Simulation summary

(10-10) hcp technetium surface, 11.8 Å thick layer by PBE => mean density of states in a window of roughly ±0.2 eV centred on E<sub>F</sub> 0.970 states/eV per atom